Formula  Symmetry  Case  Theory  Electronic density of states near the Fermi level (within about 0.4 eV) [states/eV per atom]
Ti6CO2  Pnnm  neutral Ti vacancy (site 1 of 2), 36-atom cell  HSE12s  0.481